Calculated properties

Within PET-MAD, in a cluster expansion on structures that the potential relaxed and DFT didn't, the calcium thorium germanide CaThGe3 [#115] (pair: Ca Th) (remark: or higher) is found to have a disordering temperature T_dis (MLIP-CE) of 4000 K and an onset temperature of the fully disordered phase (ML-potential cluster expansion) of 4000 K.